DFT results

TiNb2Ga4 (space group I4/mmm), (101) surface, 12.6 Å film; DFT-HSE06; calculated band gap Eg 0.00 eV
(100) orthorhombic RbO4Br surface (space group Pnma), 14.1 Å film; DFT-HSE06; calculated band gap Eg 5.73 eV
(11-20) rhombohedral TlO3Cl surface (space group R3m), 11.9 Å film; DFT-r2SCAN; calculated band gap Eg 4.80 eV
monoclinic ZrHfS2Se2 (space group Cm), nanosheet, 1 layer; HSE06+D3; calculated band gap Eg 1.53 eV
orthorhombic Ag2CaGeS4 (space group I222); DFT-HSE06; calculated band gap Eg 1.29 eV
tetragonal ZnRu2Y3 (space group P4/mmm); r²SCAN+SOC; calculated band gap Eg 0.00 eV
cubic GaNb6Ge (space group Pm-3); DFT (LDA); calculated band gap Eg 0.00 eV
rhombohedral AlCu2Ba (space group R-3m); HSEsol; calculated band gap Eg 0.00 eV
(10-10) hexagonal Al6CoGe2 surface (space group P-62m), 5.7 Å film; PBEsol+DMFT; calculated band gap Eg 0.00 eV
monoclinic InRh4Ti2Hf (space group C2/m); DFT-HSE06; calculated band gap Eg 0.00 eV
(110) tetragonal AlCr4Nb5 surface (space group P4/mmm), 8.8 Å film; HISS; calculated band gap Eg 0.00 eV
IrIn2 (space group Fm-3m), (110) surface, 4.5 Å film; DFT-HSE06; calculated band gap Eg 0.00 eV
(10-10) hexagonal Pt2Co surface (space group P-62m), 12.6 Å film; HISS; calculated band gap Eg 0.00 eV
CsSbF4 (space group C2), (100) surface, 11.3 Å film; DFT (LDA); calculated band gap Eg 4.03 eV
(11-20) rhombohedral BeK4P2 surface (space group R-3m), 5.5 Å film; HSEsol; calculated band gap Eg 1.01 eV
Hf5CN4 (space group C2/m), (100) surface, 4.6 Å film; HSEsol; calculated band gap Eg 0.00 eV
hexagonal CoKCl3 (space group P6_3/mmc); SCAN+rVV10 (remark: doubtful: the run may have ended in a false, metastable or unconverged electronic or spin state); calculated band gap Eg 1.04 eV
orthorhombic BiAgSF2 (space group Cmcm); HISS+SOC; calculated band gap Eg 3.35 eV
rhombohedral SnIn3Sr3Ge2H3 (space group R3); SCAN+rVV10; calculated band gap Eg 0.57 eV
BSi2P (space group I-42d), (110) surface, 12.3 Å film; DFT-r2SCAN; calculated band gap Eg 0.00 eV
(110) monoclinic Mg2Si3O8 surface (space group C2/m), 9.4 Å film; HISS; calculated band gap Eg 7.14 eV
rhombohedral SiSb2Te4 (space group R-3m); DFT-HSE06; calculated band gap Eg 0.46 eV
Al2InGa5As7Sb (space group Pm); DFT-HSE06; calculated band gap Eg 0.42 eV
(100) tetragonal Ga2ZnV surface (space group I-4m2), 5.4 Å film; DFT-PBEsol; calculated band gap Eg 0.00 eV
(111) cubic Ir3U surface (space group Pm-3m), 6.9 Å film; HSEsol; calculated band gap Eg 0.00 eV; vs observed: bulk Ir3U (AuCu3 type, Pm-3m): band gap = 0 eV (a metal, no gap)
Ra2GeO4 (space group I4/mmm), (001) surface, 20.0 Å film; DFT-HSE06; calculated band gap Eg 2.90 eV
(110) tetragonal Au4VHf surface (space group P4/mmm), 9.8 Å film; DFT-HSE06; calculated band gap Eg 0.00 eV
Fe4RhPd4 (space group I4/mmm), (100) surface, 7.9 Å film; DFT-HSE06; calculated band gap Eg 0.00 eV
tetragonal Hf8Si (space group I4/mmm); DFT-HSE06; calculated band gap Eg 0.00 eV
(10-10) trigonal In2Ti6O surface (space group P-3m1), 15.2 Å film; DFT (LDA); calculated band gap Eg 0.00 eV
tetragonal La5As4S (space group I4/mmm); DFT-HSE06; calculated band gap Eg 0.00 eV
(010) monoclinic Sc6Te3SeS2 surface (space group C2/m), 5.8 Å film; r²SCAN+SOC; calculated band gap Eg 0.00 eV